DFT results

crystal  symmetry  case  theory  remark  ZPE-uncorrected site energy measured from the r2SCAN-preferred phosphorus site (coordination of 6 Ni and 4 Al, host aluminum displaced off the lattice sites) [eV]
Ni2Al3  P-3m1  interstitial P, another low site, P takes a site of Al and pushes that atom out, P next to 5 Ni and 4 Al, host Al displaced off the lattice sites, 0.19 Å from the nearest ideal Al site  r²SCAN  not checked against measurements  0.15